isolated neutral Cs–Hg atom pair, lowest-lying electronic state obtained | scalar-relativistic r2SCAN | ε_HOMO(R = 2.6 Å): -1.69 eV | ε_HOMO(R = 2.8 Å): -1.60 eV | ε_HOMO(R = 3 Å): -2.16 eV | ε_HOMO(R = 3.25 Å): -2.20 eV | ε_HOMO(R = 3.5 Å): -2.23 eV | ε_HOMO(R = 3.75 Å): -2.27 eV
individual Ti atom on a free-standing 1H-MoSe₂ membrane with a hole of one Mo atom and the six Se atoms bonded to it | r2SCAN+rVV10 (remark: not checked against measurements; may not be converged; the empty opening is metastable; a trap on the path costs more to leave; leaving the opening costs more) | penetration barrier through the sheet from the landing site: 0.35 eV
CuAl (space group C2/m, monoclinic), substitutional nickel on the aluminum site (NiAl), Al(4i) site with d_NN = 2.43 Å (to Cu), cell angle β = 125° | r²SCAN | Ω_rel (supercell size: 240 sites): -4.6 Å^3 | shortest defect–Cu distance: 2.45 Å | displacement of the Ni defect atom from its site center: 0.13 Å | Q_Bader(Ni), defect atom: -0.61 e
Ru_Ta in a-Ni₅₀Ta₅₀, site-averaged | RPBE on r2SCAN geometries (remark: not checked against measurements; a learned potential made the glass; only 2 sites gave a value; sites were chosen for an easy hop of the host's atom) | defect-pair binding energy with a neighbouring V_Ta (positive: attractive, negative: repulsive): -0.46 eV | migration barrier into a neighboring Ta vacancy: 0.68 eV
cubic CaF₂, substitutional silicon on the fluorine site (SiF) | DD-RSH-CAM (remark: the host's gap may be too wide) | (-1/-2) level relative to the valence band maximum: 10.58 eV | (-1/-2) level's depth below the conduction band minimum: 2.76 eV | (-2/-3) level relative to the valence band maximum: 11.00 eV | (-2/-3) level's depth below the conduction band minimum: 2.34 eV
the reaction Ni(CH2CHCH2)* → Ni(CH2CHCH)* + H* on Al/Ni-terminated NiAl(110) | optB88-vdW//rev-vdW-DF2 (remark: this method puts whole depositions too far uphill) | ΔE_r (each adsorbed species calculated separately): 0.65 eV
hydroxylated bixbyite In2O3(111), with 3.4 bridging OH per nm², after replacing 2.3 OH per nm² by F, reaction OH(surface) + HF(g) → F(surface) + H2O(g), 1.78 nm² cell | HSE06//r2SCAN+rVV10 (remark: not checked against measurements) | mean ΔE_rxn from zero up to this coverage: -0.39 eV | mean energy of reaction for raising the coverage from 1.1 per nm² to this value: -0.35 eV
ZB GaAs, substitutional cobalt on the gallium site (CoGa), 1 × 10^20 defects per cm^3, each with charge -1 and 3 unpaired electrons, no phonon scattering by free carriers | PBEsol (partly with r2SCAN force constants) + T-matrix and Boltzmann transport (remark: the same calculation in r2SCAN missed its lab check on dopants that give free carriers; the defect's scattering is probably a little low; leaves out scattering by the defect's spin or reorientation; the change in the bonds probably reaches beyond the atoms calculated) | average phonon-defect scattering rate at 0.5 THz due to force-constant changes only: 0.0092 ns⁻¹ | average phonon-defect scattering rate at 1 THz due to force-constant changes only: 0.19 ns⁻¹ | average phonon-defect scattering rate at 1.5 THz due to force-constant changes only: 1.6 ns⁻¹ | average phonon-defect scattering rate at 2 THz due to force-constant changes only: 10 ns⁻¹ | average phonon-defect scattering rate at 3 THz due to force-constant changes only: 11 ns⁻¹ | average phonon-defect scattering rate at 4 THz due to force-constant changes only: 2.1 ns⁻¹
amorphous Al2O3 with 7.2 F per nm², C atom (bonded to 3 H and C; one of 2 alike) of intact adsorbed iPrOH, coverage 0.90 per nm² | r2SCAN ΔSCF on r2SCAN+rVV10 geometries (remark: not checked against measurements; one small patch, and a learned potential made the glass; the surface is metastable, as it has a lower form) | core-level C 1s binding-energy shift (relative to C bonded to 3 H and C in gaseous iPrOH): 0.78 eV | initial-state part of the C 1s shift (relative to C bonded to 3 H and C in gaseous iPrOH): 1.58 eV | final-state (screening) part of the C 1s shift (relative to C bonded to 3 H and C in gaseous iPrOH): -0.80 eV
low quartz (SiO₂), nitrogen interstitial (Nᵢ), spin-polarized, total moment 0 μB at charge state +1 and 1 μB at charge state 0 | r2SCAN + one-dimensional multiphonon theory with HSE06 coupling (remark: depends on where the coupling is taken; such values missed their lab check badly, and real capture can be far faster) | hole capture cross-section σ_p at room temperature via direct multiphonon emission, defect charge q = 0 before capture: 1.7e-15 cm²
surface reaction MoH* + H* → Mo* + H₂* on the Si-terminated tetragonal MoSi₂(112) surface | harmonic transition-state theory on RPBE//rev-vdW-DF2 (remark: probably too high; only an estimate, as no saddle converged) | log10 of the forward rate constant in site⁻¹ s⁻¹ at 200 °C and unit coverages: 6.5 | log10 of the forward rate constant in site⁻¹ s⁻¹ at 300 °C and unit coverages: 8.1 | log10 of the forward rate constant in site⁻¹ s⁻¹ at 400 °C and unit coverages: 9.3 | log₁₀(k_−1/s⁻¹), reverse step, per site with θ = 1 for each reacting adsorbate, T = 300 °C: 11.8
am-InGaZnO₄, O atom (bonded to 1 In and 2 Ga; to 1 In, 2 Ga and 1 Zn without the defect; 2.48 Å from the defect) at an O vacancy (charge +2; the missing O was bonded to 2 In, 1 Ga and 1 Zn; nearest metals Zn at 2.5 Å, In at 2.5 Å, Ga at 2.7 Å, In at 2.8 Å and Zn at 3.1 Å) | LAK on r2SCAN geometries (remark: such values missed their lab check; a learned potential made the glass) | ¹⁷O quadrupolar coupling constant C_Q: 5.83 MHz
HfF₄(100) with a single extra HfF₄ formula unit, ligand transfer F* + Al(CH3)3 → CH3* + AlF(CH3)2, which hands CH3 to the added Hf atom (originally bonded to 6 F), 1.52 nm² supercell | r2SCAN+rVV10 (remark: not checked against measurements) | adsorption energy before reaction (negative if bound): -1.48 eV | reaction energy ΔE = E(separated products) − E(separated reactants): 0.21 eV | energy of reaction from the isolated reactants to the adsorbed products, without desorption: -1.77 eV | product desorption energy: 1.97 eV
lone Ru adatom on Ru(0001) capped with one pseudomorphic Pt monolayer | r2SCAN+rVV10 (remark: this method missed its lab check on metal adatoms; the added element's arrangement is assumed) | E_ads (vs. isolated atom, negative = bound): -3.877 eV
rutile (TiO₂), missing oxygen atom paired with substitutional aluminum on the titanium site (VO–AlTi), charge 0, spin 1/2, about C1 symmetry, nucleus: Ti with 6 O at 1.86 to 2.04 Å, 2.8 Å from the atom with the most spin | HSE06 (remark: not checked against measurements) | nuclear quadrupole coupling constant C_Q of ⁴⁷Ti: 24.5 MHz | EFG asymmetry (V_xx − V_yy)/V_zz: 0.33
HfO2 (space group P21/c), (001) surface, baddeleyite structure, axes a < b < c, β = 100°, 15.6 Å slab, relaxed in the 1×1 cell, cut between atomic planes 0.21 Å apart, with O outermost on both sides, for the Hf atom 0.91 Å below the outermost atom | r²SCAN | out-of-plane displacement Δz from the bulk site (positive outward): -0.06 Å | in-plane displacement from the bulk position: 0.11 Å | QTAIM atomic charge: 2.58 e | closest Hf-O contact: 1.946 Å